Simulation summary

At the DFT-r2SCAN level, MoAl₁₂ (space group No. 204) shows a net magnetic moment of 0.00 μB per atom.

At the DFT-r2SCAN level, ZrTi₃Mn₃Fe₃Si₂ (space group No. 156) shows a formation energy of -0.42 eV per atom.

According to r2SCAN+rVV10, Sc2ZrO5 (space group P21/c) (no spin) has a density of 4.57 g/cm³ and a cohesive energy of 7.37 eV/atom.

According to r2SCAN+rVV10, AgAu₆Zn₂Al (space group No. 123) has a net magnetic moment of 0.00 μB per atom.

According to DFT-r2SCAN, BeWN2 (space group Pnnm) has a density of 10.30 g/cm³, an energy above competing phases of 11 meV/atom and a cohesive energy of 6.24 eV/atom.

According to r2SCAN+U, Li₂NiGeO₄ (space group No. 74) has a shear modulus of 96 GPa and a Young's modulus of 237 GPa.

According to r2SCAN+rVV10, CuTiTeO5 (space group P-1) has a calculated band gap of 1.05 eV.

At the derived from the RPA on the spins' coupling (on r2SCAN+U's orbitals) level, rock-salt MnO (space group Fm-3m) shows a lead of the best antiparallel order over parallel spins by the RPA of 69 meV per magnetic atom.

At the r2SCAN+U level, HfVO₃ (space group No. 62) shows a bulk modulus of 147 GPa.

According to r2SCAN+rVV10, YHfSnN₃ (space group No. 156) has a volume of 14.8 Å³ per atom.

At the r2SCAN+U level, MnFe₃In₄O₁₂ (space group No. 194) shows a shear modulus of 74 GPa and a Young's modulus of 197 GPa.

According to DFT-r2SCAN, Ca2GaZr2N5 (space group P3m1) has a formation energy of -1.49 eV per atom.

According to DFT-r2SCAN, the (001) surface of Mn4IrAl (space group Amm2) has a surface energy of 1.72 J/m².

According to DFT-HSE06, YCuSe2 (space group P3m1) has a calculated band gap of 1.96 eV.

At the derived from DFT (r2SCAN) level, Cs₃Li₂Al₃TiF₁₈ (space group No. 160) (start: r²SCAN) shows a band gap of the r2SCAN run from which G0W0 starts of 5.41 eV.

According to DFT-HSE06, MnAl(AsO4)2 (space group P21212) has a largest atomic moment of 3.20 μB, a magnetisation of 0.24 T and a lead of parallel spins over the best other order of 0.0 meV per magnetic atom.